Q: What does DFT-HSE06 give for Ge on Ga's site next to Mn on Ga's site in wurtzite GaN (space group P63mc) (charge +1, spin 2, about C1 symmetry, nucleus: Ga with 4 N at 1.94 to 1.95 Å, 3.16 Å from the atom with the most spin) (remark: the isotropic part lacks core polarization)?
A: The gallium-69 hyperfine parameter along the principal axis of weakest coupling is 13.5 MHz, the middle principal value of A(⁶⁹Ga) by magnitude is 14.5 MHz and the principal value of A(⁶⁹Ga) with the greatest magnitude is 17.1 MHz.

Task: estimate the DFT-HSE06 result for an In-for-Ga substitution paired with a Mg-for-Ga substitution in beta-gallium oxide (space group C2/m) (charge +1, spin 1, on the Ga site with 6 O at a mean 2.00 Å and the Ga site with 6 O at a mean 2.00 Å, about C1 symmetry, nucleus: Ga with 6 O at 1.93 to 2.10 Å, 4.93 Å from the atom with the most spin) (remark: the isotropic part lacks core polarization).
Answer: gallium-69 hyperfine parameter along the principal axis of weakest coupling -19.9 MHz, middle principal value of A(⁶⁹Ga) by magnitude -20.4 MHz and principal value of A(⁶⁹Ga) with the greatest magnitude -20.7 MHz

Q: What does DFT-HSE06 give for O on As's site next to Sn on Ga's site in zinc-blende GaAs (space group F-43m) (charge +1, spin 1/2, about C3v symmetry, nucleus: Ga with 1 O at 2.03 Å and 3 As at 2.44 to 2.51 Å, 3.82 Å from the atom with the most spin, mean of 3 alike) (remark: this charge is never the stable one; the isotropic part lacks core polarization)?
A: The gallium-69 hyperfine parameter along the principal axis of weakest coupling is -6.51 MHz, the middle principal value of A(⁶⁹Ga) by magnitude is -11.8 MHz and the principal value of A(⁶⁹Ga) with the greatest magnitude is -12.4 MHz.

Q: What does DFT-HSE06 give for a Ga-for-Al substitution paired with H at an interstitial site in 2H-aluminum nitride (charge 0, spin 1/2, about Cs symmetry, nucleus: Ga with 4 N at 1.94 to 1.95 Å, part of the defect, 2.46 Å from the atom with the most spin) (remark: this charge is never the stable one; the isotropic part lacks core polarization)?
A: The gallium-69 hyperfine parameter along the principal axis of weakest coupling is 16.4 MHz, the middle principal value of A(⁶⁹Ga) by magnitude is 17.6 MHz and the principal value of A(⁶⁹Ga) with the greatest magnitude is 21.1 MHz.

Task: estimate the DFT-HSE06 result for Si on Ga's site next to Si on Ga's site in zinc-blende GaP (space group F-43m) (charge +1, spin 1/2, about C2v symmetry, nucleus: Ga with 4 P at 2.36 to 2.37 Å, 6.69 Å from the atom with the most spin, mean of 2 alike) (remark: the isotropic part lacks core polarization).
Answer: gallium-69 hyperfine parameter along the principal axis of weakest coupling 8.34 MHz, middle principal value of A(⁶⁹Ga) by magnitude 8.36 MHz and principal value of A(⁶⁹Ga) with the greatest magnitude 8.92 MHz

Task: estimate the DFT-HSE06 result for F on O's site next to Ga on Hf's site in HfZrO4 (space group Pc) (polar orthorhombic phase, Hf and Zr in alternate (001) planes, charge -1, spin 1/2, on the O site with 2 Hf and 1 Zr at a mean 2.11 Å, about C1 symmetry, nucleus: Ga with 3 O at 1.97 to 2.00 Å, part of the defect and with the most spin) (remark: this charge is never the stable one; the isotropic part lacks core polarization).
Answer: gallium-69 hyperfine parameter along the principal axis of weakest coupling 7475 MHz, middle principal value of A(⁶⁹Ga) by magnitude 7477 MHz and principal value of A(⁶⁹Ga) with the greatest magnitude 7612 MHz